{"formula": "amorphous phase of In-Ga-Zn-O with 4:2:3 cation stoichiometry", "case": "O atom (bonded to 2 In and 2 Ga at 1.89 to 2.30 Å), defect-free, quenched sample 1", "xc": "r²SCAN with semicore states", "remark": "such values missed their lab check; a learned potential made the glass", "quadrupole coupling C_Q of ¹⁷O [MHz]": 3.28}
{"formula": "InGaZnO₄ in the amorphous state", "case": "O atom (bonded to 2 In and 1 Ga; 2.89 Å from the defect) at interstitial H (charge -1; as a hydroxyl; nearest metals Ga at 2.3 Å, Ga at 2.5 Å, Zn at 2.8 Å, In at 2.9 Å and In at 3.0 Å)", "xc": "HSE06 on r²SCAN geometries", "remark": "such values missed their lab check; a learned potential made the glass; it may ionize in a larger cell; metals trap two of the electrons, and in HSE06 such forms are almost never as stable as charge +1; includes a lasting rearrangement of the glass", "quadrupole coupling C_Q of ¹⁷O [MHz]": -5.58}
{"formula": "amorphous phase of In-Ga-Zn-O with 1:3:2 cation stoichiometry", "case": "O atom (bonded to 1 In and 2 Ga; 2.93 Å from the defect) at interstitial H (charge +1; as a hydroxyl; nearest metals Ga at 2.4 Å, Zn at 2.5 Å, Ga at 2.9 Å, In at 3.0 Å and In at 3.0 Å)", "xc": "HSE06 on r²SCAN geometries", "remark": "such values missed their lab check; a learned potential made the glass", "quadrupole coupling C_Q of ¹⁷O [MHz]": 5.67}
{"formula": "amorphous phase of In-Ga-Zn-O with 3:1:2 cation stoichiometry", "case": "O atom (bonded to 2 In and 2 Zn; 3.56 Å from the defect) at an O vacancy holding two H (charge +2; as one H on metal and a hydroxyl; the missing O was bonded to 2 In and 1 Ga; nearest metals In at 2.1 Å, In at 2.4 Å, Ga at 2.4 Å, Ga at 3.2 Å and Zn at 3.5 Å)", "xc": "LAK on r²SCAN geometries", "remark": "such values missed their lab check; a learned potential made the glass; the sign means little, as η is near 1", "quadrupole coupling C_Q of ¹⁷O [MHz]": 2.90}
{"formula": "amorphous In-Ga-Zn oxide (In:Ga:Zn = 1:3:6)", "case": "O atom (bonded to 1 Ga and 3 Zn; 3.92 Å from the defect) at interstitial H (charge -1; as H on metal; nearest metals Zn at 1.7 Å, Zn at 1.7 Å, Zn at 2.9 Å, Ga at 3.0 Å and Zn at 3.3 Å)", "xc": "HSE06 on r²SCAN geometries", "remark": "such values missed their lab check; a learned potential made the glass; usually not the lowest form at this charge; includes a lasting rearrangement of the glass", "quadrupole coupling C_Q of ¹⁷O [MHz]": 3.27}
{"formula": "amorphous phase of In-Ga-Zn-O with 2:3:1 cation stoichiometry", "case": "O atom (bonded to 2 In, 1 Ga and 1 Zn; 3.42 Å from the defect) at an O vacancy (charge +2; the missing O was bonded to 1 In and 2 Ga; nearest metals Ga at 2.2 Å, In at 2.3 Å, Ga at 2.4 Å, Ga at 3.4 Å and Zn at 3.5 Å)", "xc": "HSE06 on r²SCAN geometries", "remark": "such values missed their lab check; a learned potential made the glass", "quadrupole coupling C_Q of ¹⁷O [MHz]": -3.12}
{"formula": "amorphous In-Ga-Zn oxide (In:Ga:Zn = 2:2:1)", "case": "O atom (bonded to 2 Ga and 1 Zn; 1.70 Å from the defect) at interstitial H (charge +1; as a hydroxyl; nearest metals Zn at 2.3 Å, Zn at 2.5 Å, In at 2.7 Å, Ga at 2.9 Å and Ga at 3.0 Å)", "xc": "DFT-r2SCAN", "remark": "such values missed their lab check; a learned potential made the glass; includes a lasting rearrangement of the glass", "quadrupole coupling C_Q of ¹⁷O [MHz]": -3.59, "field-gradient asymmetry η": 0.88}
{"formula": "amorphous In-Ga mixed oxide with a molar In-to-Ga ratio of 1:1", "case": "O atom (bonded to 2 In and 1 Ga at 1.77 to 2.17 Å), defect-free, quenched sample 4", "xc": "HSE06 on r²SCAN geometries", "remark": "such values missed their lab check; a learned potential made the glass", "quadrupole coupling C_Q of ¹⁷O [MHz]": 4.93}